Computed values

| Crystal | Case | Functional | Result |
|---|---|---|---|
| TaBr5 + CH3CH(CH3)OH → Ta(CH3CH(CH3)O)Br4 + HBr (protonolysis, gas phase) | - | ωB97X-D3(BJ) | newly formed Ta–O bond distance in product 1 1.83 Å; Mayer bond order of the first product's new tantalum–oxygen bond 1.30; Ta Hirshfeld charge (first product) 0.55 e; d(H–Br) of the new bond in the second product 1.42 Å; Mayer bond order of the second product's new hydrogen–bromine bond 0.99 |
| gas-phase reaction Ta(CH3O)I4 + CH3OH → Ta(CH3O)2I3 + HI | - | ωB97X-D3(BJ) | newly formed Ta–O bond distance in product 1 1.86 Å; Mayer bond order of the first product's new tantalum–oxygen bond 1.22; Ta Hirshfeld charge (first product) 0.53 e; d(H–I) of the new bond in the second product 1.61 Å; Mayer bond order of the second product's new hydrogen–iodine bond 0.99 |
| gas-phase protonolysis TS for Ta(CH3O)5 + HCl → Ta(CH3O)4Cl + CH3OH | singlet path | ωB97X-D3(BJ) | Ta-O distance (breaking bond) 2.09 Å; Mayer bond order for the Ta-O bond being cleaved 0.62; H-Cl distance (breaking bond) 1.55 Å; Mayer bond order for the H-Cl bond being cleaved 0.58; Ta-Cl distance (forming bond) 3.87 Å; Mayer bond order of the developing tantalum–chlorine bond 0.09 |
| gas-phase reaction Ta(CH3O)5 + HI → Ta(CH3O)4I + CH3OH | - | ωB97X-D3(BJ) | length of the reacting Ta–O bond in the first reactant 1.92 Å; Ta–O Mayer bond order in the first reactant (reacting bond) 1.05; first reactant's Hirshfeld charge on tantalum 0.87 e; second reactant's reacting H–I bond length 1.61 Å; Mayer's bond order for the reacting hydrogen-iodine bond in the second-listed reactant 0.99 |
| gas-phase reaction Ta(CH3O)(CH3)3Cl + CH3OH → Ta(CH3O)2(CH3)3 + HCl | - | ωB97X-D3(BJ) | newly formed Ta–O bond distance in product 1 1.89 Å; Mayer bond order of the first product's new tantalum–oxygen bond 1.11; Ta Hirshfeld charge (first product) 0.74 e; d(H–Cl) of the new bond in the second product 1.28 Å; Mayer bond order of the second product's new hydrogen–chlorine bond 0.99 |
| metathesis reaction TaH3(CH3O)2 + SiH4 → TaH4(CH3O) + SiH3OCH3 in the gas phase | - | ωB97X-D3(BJ) | length of the reacting Ta–O bond in the first reactant 1.86 Å; Ta–O Mayer bond order in the first reactant (reacting bond) 1.14; first reactant's Hirshfeld charge on tantalum 0.59 e; second reactant's reacting Si–H bond length 1.48 Å; Mayer's bond order for the reacting silicon-hydrogen bond in the second-listed reactant 0.96; charge on the silicon centre in the second reactant by Hirshfeld partitioning 0.29 e |